Calculations on an O atom (bonded to 2 In and 2 Zn; 3.17 Å from the defect) at an O vacancy with one H 2.6 Å away (charge -1; as H on metal; the missing O was bonded to 2 In and 1 Zn; the metals nearest to the vacant site are Zn at 1.7 Å, In at 1.7 Å, In at 1.9 Å, In at 3.2 Å and Zn at 3.7 Å) in amorphous In-Zn mixed oxide with a molar In-to-Zn ratio of 1:2 with LAK on r²SCAN geometries (remark: such values missed their lab check; a learned potential made the glass; metals trap two of the electrons, and in HSE06 such forms are almost never as stable as charge +1; the sign means little, as η is near 1) yield a quadrupole coupling C_Q of ¹⁷O of 0.99 MHz.
Calculations on the Al-Ca pair (Al_Ga–Ca_Ga) in beta-Ga2O3 (charge -1, on the Ga site with 6 O at 1.94 to 2.07 Å, atom: Ca with 6 O at 2.16 to 2.32 Å, part of the defect) with r²SCAN ΔSCF (remark: such values missed their lab check, which had only other elements) yield a core-level Ca 2p binding-energy shift (relative to Ca on Ga's site at charge -1) of 0.01 eV, an initial-state part of the Ca 2p shift (relative to Ca on Ga's site at charge -1) of 0.01 eV and a final-state (screening) part of the Ca 2p shift (relative to Ca on Ga's site at charge -1) of 0.00 eV.
With rev-vdW-DF2, we obtain for the reaction H2* → 2 H* on Si-terminated NiSi2(111) precovered with 7.8 H per nm² (surface cell area 1.15 nm²) (remark: not checked against measurements) a reaction energy (each species adsorbed separately) of 0.22 eV.
With DFT-r2SCAN, we obtain for an O atom (bonded to 1 In and 2 Zn; 1.66 Å from the defect) at interstitial H (charge -1; as a hydroxyl; nearest metals Zn at 2.3 Å, In at 2.5 Å, Zn at 2.5 Å, Zn at 2.7 Å and In at 3.0 Å) in amorphous In-Zn oxide (In:Zn = 1:1) (remark: not checked against measurements; a learned potential made the glass; it may ionize in a larger cell; metals trap two of the electrons, and in HSE06 such forms are almost never as stable as charge +1; includes a lasting rearrangement of the glass; without the cell's charged background, about 0.2 eV higher per unit of positive charge; with the core hole its sign may differ) an initial-state O 1s binding-energy shift (relative to its element's mean in the defect-free film) of -0.32 eV and an initial-state O 1s binding-energy shift (relative to the same atom without the defect) of 0.18 eV.